Calculated properties

## IrZn₂Al [I4/mmm, no. 139]
DFT-r2SCAN results
reflectance (450 nm): 45 %
reflectance (550 nm): 42 %
reflectance (633 nm): 42 %
reflectance (650 nm): 42 %

## BaMg₃Au₂ [P6/mmm, no. 191]
DFT-r2SCAN results
plasma frequency: 3.88 eV
rms Fermi velocity: 5.58 ×10⁵ m/s
resistivity times mean free path: 20.3 ×10⁻¹⁶ Ω m²
lowest plasma frequency: 2.94 eV
highest plasma frequency: 5.28 eV
resistivity times mean free path along best axis: 11.7 ×10⁻¹⁶ Ω m²

## EuMgAg₅ [I4̄m2, no. 119]
DFT-r2SCAN results
field gradient Vzz (Eu): -1.88 ×10²¹ V/m²
field gradient's asymmetry (Eu): 0.00
quadrupole coupling size (Eu): 41.1 MHz
highest NQR line (Eu): 12.3 MHz
field gradient Vzz (Mg): -0.36 ×10²¹ V/m²
field gradient's asymmetry (Mg): 0.00

## Yb2C3 [I-43d]
DFT-r2SCAN results
elastic constant (C11): 205 GPa
elastic constant (C12): 42.0 GPa
elastic constant (C44): 53.8 GPa

## SrIrAuGa₂ [P4/nmm, no. 129]
DFT-r2SCAN results
elastic constant (C11): 140 GPa
elastic constant (C12): 57.6 GPa
elastic constant (C13): 95.3 GPa
elastic constant (C33): 134 GPa
elastic constant (C44): 29.2 GPa
elastic constant (C66): 8.7 GPa

## Ir₂B [Fdd2, no. 43]
DFT-r2SCAN results
interband ε2 (0.5 eV): 105
interband ε2 (0.75 eV): 80
interband ε2 (1 eV): 52
interband ε2 (1.25 eV): 40
interband ε2 (1.5 eV): 29
interband ε2 (2 eV): 23

## Ta6NbAl [Pm-3]
DFT-r2SCAN results
states at the Fermi level per eV per atom of its element (Ta 5d): 0.75
states at the Fermi level per eV per atom of its element (Nb 4d): 0.71
states at the Fermi level per eV per atom of its element (Al 3p): 0.12

## Ba₅SrMg₆ [Immm, no. 71]
DFT-r2SCAN results
elastic constant (C11): 37.4 GPa
elastic constant (C12): 13.5 GPa
elastic constant (C13): 1.0 GPa
elastic constant (C22): 24.9 GPa
elastic constant (C23): 13.4 GPa
elastic constant (C33): 37.0 GPa

## La₈GeSe₄S₃ [R3̄m, no. 166]
r²SCAN+rVV10 results
band centre from the Fermi level (filled shells, Ge 4p): -1.68 eV
electrons per atom (filled shells, Se 4p): 4.5
band centre from the Fermi level (filled shells, Se 4p): -4.22 eV
electrons per atom (filled shells, S 3p): 4.5
band centre from the Fermi level (filled shells, S 3p): -4.67 eV

## KAlSnS₄ [I4̄, no. 82]
r²SCAN+rVV10 results
theoretical band gap: 3.35 eV

## C14H10N6O4Zn [Cc]
DFT-HSE06 results
theoretical band gap: 4.43 eV

## Ti₃Ta₂Ge₃ [P6₃/mcm, no. 193]
DFT-r2SCAN results
mean Bader basin volume (Ti): 12.5 Å³
mean Bader basin volume (Ta): 15.6 Å³
mean Bader basin volume (Ge): 21.5 Å³

## PuTcF7 [P21]
DFT-r2SCAN results
nearest neighbours (Tc–F): 1.93 Å
nearest neighbours (Pu–F): 2.27 Å

## Ga₂VMoO₆ [C2/c, no. 15]
r²SCAN+U shifted to the HSE06 gap results
refractive index at long wavelengths: 2.02
electronic permittivity: 4.07
refractive index at 589 nm: 2.13
birefringence at long wavelengths: 0.074
birefringence at 589 nm: 0.186
onset of direct absorption at 1 per μm: 2.32 eV

## Na₂Sr₃PbO₆ [C2/m, no. 12]
DFT-r2SCAN results
energy above hull: 56 meV/atom
cohesive energy: 4.46 eV/atom
density: 5.62 g/cm³
formation energy with spin-orbit coupling: -2.159 eV/atom

## Au₂SbP₂ [C2/m, no. 12]
DFT-r2SCAN results
elastic constant (C46): 3.7 GPa